[one-shot HSE06 on r2SCAN+rVV10 orbitals and geometries] a free-standing (001) film of 6 cation layers cut from polar orthorhombic (Pca21) Hf0.5Zr0.5O2, polar axis c, Hf and Zr in alternate planes, 1×2 cell, with 2 × (OH⁻ added on the positive face and H⁺ added on the negative face), doped with 1 Ba for Hf and 1 O vacancy per 53 Å² cell, dopants in the middle layers (remark: not checked against measurements; sensitive to the arrangement of H; the k-mesh can miss a band edge): ionization energy at the positive polar face = 7.23 eV, ionization energy of the negative polar surface = 6.69 eV, depth of the conduction band minimum below the vacuum level of the positive polar face = 2.05 eV, E_vac − E_CBM at the negative polar face = 1.50 eV, calculated band gap (counting any surface states) = 5.2 eV